Formula; Space group; Case; Functional; Cubic-to-harmonic force ratio in percent at classical thermal displacements; 100 × τ_4ph⁻¹/τ_total⁻¹ for heat-carrying modes; Percentage contribution of tunneling to thermal conductivity
SrMn2P2; I4/mmm; 600 K; DFT-r2SCAN; 28; 23; 6